{"formula": "YWN3", "sg": "R3c", "xc": "DFT-PBEsol", "Voigt–Reuss–Hill shear modulus [GPa]": 51.35, "Young's modulus (Voigt–Reuss–Hill average) [GPa]": 141.9, "elastic stiffness coefficient c11 [GPa]": 392.9, "elastic stiffness coefficient c12 [GPa]": 200.1, "elastic stiffness coefficient c13 [GPa]": 121.2}